According to ωB97M-V/SMD//B3LYP-D4, the third transition state in the aqueous cleavage of the Zn-O bond of Zn(OH)(H2O)2-OIn(OH)2(H2O) (a cluster model of an oxide of In, Ga, Zn or Sn, such as IGZO or ITO) by oxalic acid (3 further explicit waters, etchant at 1 mol/L, a path on which the metal first binds the new group; at this point: Zn-O breaks) has an intrinsic atomic orbital charge on the central Zn of 1.56 e and an intrinsic atomic orbital charge on the leaving O of -0.93 e.